First-principles data

crystal, symmetry, system, method, result, expt.
USbTe, P4/nmm, -, PBEsol, theoretical density 10.16 g/cc; mean nearest-neighbour distance 3.073 Å; lattice parameter along the a axis 4.247 Å; c-axis lattice parameter 8.834 Å; mean U-site bond distance (CN = 9) 3.167 Å, "a = 4.321, c = 9.063 Å (ZrSiS type)"
BaAgGa₃, No. 107, +2.25% shear strain between [001] and [100], PBEsol, calculated energy band gap 0.00 eV, -